DFT results

r2SCAN + harmonic transition-state theory predicts that a Ga dangling bond (backed by two As and one O) near the interface of Al2O3 on Ga-terminated GaAs(001) (0.8 Å into the GaAs from interface 1, the upper cation-terminated (001) face of GaAs against Al2O3, total charge 0, reaction: Ga• + H2O → Ga-OH + H) (remark: one path at one site in one model; the released atom ends up bonded, not free; an end point may not be fully relaxed; the path dips below its start; only H's modes are counted, with one too many at the saddle; no tunnelling; not checked against measurements) has a kinetic isotope effect on the forward rate, hydrogen over deuterium (at 125 °C) of 1.9 and a kinetic isotope effect on the forward rate, hydrogen over deuterium (at 400 °C) of 1.4. r2SCAN-D4/SMD//B3LYP-D4 predicts that the aqueous cleavage of the Si-N bond of Si(NH2)3-NHSiH3 (a cluster model of silicon nitride) by HF2⁻ with NH4⁺ (3 further explicit waters, etchant at 1 mol/L, its parts already together, associative path) (remark: this method missed its lab check) has a Gibbs energy of the product complex relative to the separated reactants (25 °C) of -63.7 kJ/mol.